Simulation summary

At the SCAN (on a learned potential's structures, which DFT didn't relax again where its forces were small, with any size correction from that potential's own relaxations) level, two-layer pseudowollastonite (CaSiO3) (C2/c) (ion: H, by: interstitial, directions: 1) shows an interstitial H migration barrier along the lowest-energy path of 0.23 eV.